{"formula": "CaAu2Zn5", "sg": "Immm", "xc": "PBEsol", "Debye temperature from elastic wave velocities [K]": 180.1}
{"formula": "MnRhCoGa", "sg": "F-43m", "xc": "r2SCAN", "Debye temperature from elastic wave velocities [K]": 438.7}
{"formula": "monoclinic Mo2WNb3", "sg": "Cm, no. 8", "xc": "PBEsol", "Debye temperature from elastic wave velocities [K]": 384.0}
{"formula": "CoCu3Ni", "sg": "Cm", "xc": "PET-OMat-S (machine-learned potential)", "Debye temperature from elastic wave velocities [K]": 397.7}
{"formula": "Hf2PtNiSi2", "sg": "R3m", "xc": "PBEsol", "Debye temperature from elastic wave velocities [K]": 346.5}
{"formula": "orthorhombic Pd5Ir2Zn", "sg": "Imma, no. 74", "xc": "PET-MAD-S 1.6 (machine-learned potential)", "Debye temperature from elastic wave velocities [K]": 299.7}
{"formula": "monoclinic Sn2Ga3Au8", "sg": "C2/m, no. 12", "xc": "PBEsol", "Debye temperature from elastic wave velocities [K]": 168.4}
{"formula": "orthorhombic Ti5C4O", "sg": "Immm, no. 71", "xc": "PBEsol", "Debye temperature from elastic wave velocities [K]": 933.7}
{"formula": "monoclinic Al2MgBa2As4", "sg": "C2/m, no. 12", "xc": "PBEsol", "Debye temperature from elastic wave velocities [K]": 272.4}
{"formula": "TaMo5Mn2Ru4", "sg": "I4mm", "xc": "MACE-MPA-0 (machine-learned potential)", "Debye temperature from elastic wave velocities [K]": 321.7}
{"formula": "orthorhombic InZr2", "sg": "Cmcm, no. 63", "xc": "r2SCAN", "Debye temperature from elastic wave velocities [K]": 311.9}
{"formula": "tetragonal Ru4NbTa3", "sg": "I4/mmm, no. 139", "xc": "MACE-MPA-0 (machine-learned potential)", "Debye temperature from elastic wave velocities [K]": 283.4}